Simulation summary

| formula | system | method | remark | result |
|---|---|---|---|---|
| Al-doped ZnO (P63mc, 2.08% of Zn sites substituted, 8.8×10²⁰ cm⁻³) | periodic array of neutral dopants, at the undoped r2SCAN lattice, no spin-orbit coupling | LAK on r2SCAN geometries | the same calculation in HSE06 missed its lab check | calculated carrier-induced bandgap shift at matched electron density (undoped host, uniform neutralising background) -0.006 eV; increase in the absorption threshold energy on adding the same number of electrons to the undoped host in jellium 1.136 eV; optical effective mass of the undoped host with the same number of electrons added in a jellium background 0.438 m0; unscreened Drude plasma energy with the dopants replaced by jellium at the same free-electron density 1.67 eV |
| bulk SiGe (F-43m) in which In substitutes for 6.25% of the Ge (N_In = 1.5×10²¹ cm⁻³) | ordered alloy, periodic array of neutral dopants, at the undoped r2SCAN lattice, no spin-orbit coupling | LAK on r2SCAN geometries | the same calculation in HSE06 missed its lab check | calculated bandgap shift of the undoped host with the same number of holes and a uniform compensating background 0.030 eV; m*_opt (undoped host + jellium, same hole concentration) 0.365 m0; unscreened plasma energy of the pristine host with as many holes and a uniform compensating background charge 2.35 eV |
| Fd-3m Ge_(1−x)Tl_x with x = 1.56% (6.8×10²⁰ substitutional Tl atoms per cm³) | periodic array of neutral dopants, at the undoped r2SCAN lattice, no spin-orbit coupling, conduction band edge taken at L | r²SCAN | the same calculation in HSE06 missed its lab check; the band edge that is followed isn't the host's outermost in this method | calculated bandgap shift of the undoped host with the same number of holes and a uniform compensating background 0.008 eV |
| heavily doped InGaZnO₄ (R3m) in which 3.1×10²¹ hafnium atoms per cm³ replace 25% of the zinc atoms | crystal with Ga and Zn in separate layers, periodic array of neutral dopants, at the undoped r2SCAN lattice, no spin-orbit coupling | TASK on r2SCAN geometries | the same calculation in HSE06 missed its lab check | calculated carrier-induced bandgap shift at matched electron density (undoped host, uniform neutralising background) -0.173 eV; increase in the absorption threshold energy on adding the same number of electrons to the undoped host in jellium 2.518 eV; optical effective mass of the undoped host with the same number of electrons added in a jellium background 0.762 m0; unscreened Drude plasma energy with the dopants replaced by jellium at the same free-electron density 3.33 eV |
| 2H-WS2 (P63/mmc) with V on 2% of the W sites (3.7×10²⁰ cm⁻³) | bulk layered crystal, periodic array of neutral dopants, at the undoped r2SCAN+rVV10 lattice, no spin-orbit coupling | TASK on r2SCAN+rVV10 geometries | the same calculation in HSE06 missed its lab check | calculated bandgap shift of the undoped host with the same number of holes and a uniform compensating background 0.003 eV; m*_opt (undoped host + jellium, same hole concentration) 0.686 m0; unscreened plasma energy of the pristine host with as many holes and a uniform compensating background charge 0.859 eV |
| 2H-WSe2 (P63/mmc) with As on 1.56% of the Se sites (5.0×10²⁰ cm⁻³) | bulk layered crystal, periodic array of neutral dopants, at the undoped r2SCAN+rVV10 lattice, no spin-orbit coupling | TASK on r2SCAN+rVV10 geometries | the same calculation in HSE06 missed its lab check | calculated bandgap shift of the undoped host with the same number of holes and a uniform compensating background 0.003 eV |
| Ia-3 In₂O₃ with 9.5×10²⁰ Ta atoms/cm³ occupying 3.12% of the In positions | periodic array of neutral dopants, site beside 6 O, at the undoped r2SCAN lattice, site symmetry 2, no spin-orbit coupling | TASK on r2SCAN geometries | the same calculation in HSE06 missed its lab check; another form is close in energy, and other methods may prefer it | calculated carrier-induced bandgap shift at matched electron density (undoped host, uniform neutralising background) -0.107 eV; increase in the absorption threshold energy on adding the same number of electrons to the undoped host in jellium 1.535 eV; optical effective mass of the undoped host with the same number of electrons added in a jellium background 0.458 m0; unscreened Drude plasma energy with the dopants replaced by jellium at the same free-electron density 2.40 eV |
| beta-Ga₂O₃ (C2/m) containing 1.6×10²¹ hydrogen atoms per cubic centimeter in place of 2.78% of its oxygen atoms | periodic array of neutral dopants, site beside 3 Ga (1 of them tetrahedral), at the undoped r2SCAN lattice, site symmetry m, no spin-orbit coupling | LAK on r2SCAN geometries | the same calculation in HSE06 missed its lab check; another form is close in energy, and other methods may prefer it | calculated carrier-induced bandgap shift at matched electron density (undoped host, uniform neutralising background) -0.009 eV; increase in the absorption threshold energy on adding the same number of electrons to the undoped host in jellium 1.345 eV; optical effective mass of the undoped host with the same number of electrons added in a jellium background 0.482 m0; unscreened Drude plasma energy with the dopants replaced by jellium at the same free-electron density 2.13 eV |